Simulation summary

* NaTlCeS3 (P21/m): r2SCAN+rVV10 VB1–VB2 splitting 0.06 eV
* C9H18N4O5 (P21): r2SCAN+rVV10 VB1–VB2 splitting 0.00 eV
* AuNa₃S₂ (No. 167): r2SCAN VB1–VB2 splitting 0.07 eV
* PaSr₂Tl₃O₆ (No. 12): r2SCAN VB1–VB2 splitting 0.08 eV
* Sc₂HgS₄ (No. 227): r2SCAN VB1–VB2 splitting 0.00 eV
* BeCaAsF (No. 129): r2SCAN VB1–VB2 splitting 0.00 eV
* C₁₀H₁₀F₆N₂O₄ (No. 14): r2SCAN+rVV10 VB1–VB2 splitting 0.00 eV
* AgMgF3 (R-3c): r2SCAN VB1–VB2 splitting 0.00 eV